Computed values

surface Si vacancy on Si-terminated NbSi2(10-11) (C40 structure), top atoms shifted to the lowest form found in the cut's own cell by DFT (PBEsol) (remark: the same calculation in r2SCAN missed its lab check on pure metals' adatoms; a lower path may exist; this form of the face wouldn't be stable in equilibrium) → migration barrier counted from the lowest metastable state on its path (across [010]) 1.18 eV, saddle-point energy relative to the unreconstructed defect (across [010]) 1.18 eV